Task: estimate the DFT-HSE06 result for a neutral Nb vacancy (VNb) (16-fold site) in orthorhombic Nb4SiC2 (space group Cmcm, No. 63) (42 atoms per supercell).
Answer: density of states N(E) averaged over approximately E_F ± 0.4 eV 0.309 states/eV per atom

Task: estimate the DFT-HSE06 result for monoclinic TiCoInS3 (space group P21/m, No. 11) (remark: doubtful: the cell isn't fully relaxed).
Answer: density of states N(E) averaged over approximately E_F ± 0.4 eV 0.031 states/eV per atom, spin polarisation of the electronic states near the Fermi level -81.77 % and maximum local spin moment 2.048 μB

Q: What does DFT-r2SCAN give for Mo2C (space group Pbcn)?
A: The density of states N(E) averaged over approximately E_F ± 0.4 eV is 0.546 states/eV per atom.

Q: What does TM give for monoclinic Ni3PdCo2Fe6 (space group P2/m, No. 10)?
A: The density of states N(E) averaged over approximately E_F ± 0.4 eV is 0.873 states/eV per atom, the spin polarisation of the electronic states near the Fermi level is -48.78 % and the maximum local spin moment is 2.678 μB.

Task: estimate the DFT-HSE06 result for a neutral O interstitial in Ga7Al3 (space group P-1) (30-atom cell) (remark: doubtful).
Answer: density of states N(E) averaged over approximately E_F ± 0.4 eV 0.297 states/eV per atom

Task: estimate the DFT-r2SCAN result for trigonal Al3CuZr3Si2 (space group P31m, No. 157).
Answer: density of states N(E) averaged over approximately E_F ± 0.4 eV 0.354 states/eV per atom

Task: estimate the DFT-HSE06 result for a substitutional Ga impurity at the Pt site (GaPt) in cubic AlCuPtRh (space group F-43m, No. 216) (sublattice concentration 1/8).
Answer: density of states N(E) averaged over approximately E_F ± 0.4 eV 0.183 states/eV per atom

Q: What does HSE12s give for a substitutional Ag impurity at the In site (AgIn) in trigonal In6AuSr2 (space group P-3m1, No. 164) (sublattice concentration 1/36)?
A: The density of states N(E) averaged over approximately E_F ± 0.4 eV is 0.458 states/eV per atom.